Compound & Symmetry & Method & Heat of formation [eV/atom] \\
\hline
Li3 Ni3 O7 Ta1 & No. 146 & r²SCAN+U & -2.09 \\
Dy1 N2 O1 Ta1 & No. 33 & r²SCAN & -2.25 \\
Cu7 Ge8 Mg1 O24 & No. 10 & r²SCAN & -1.48 \\
CH$_{3}$NH$_{3}$Na$_{2}$InSi(BF$_{4}$)$_{2}$F$_{6}$ & No. 160 & r²SCAN+rVV10 & -2.32 \\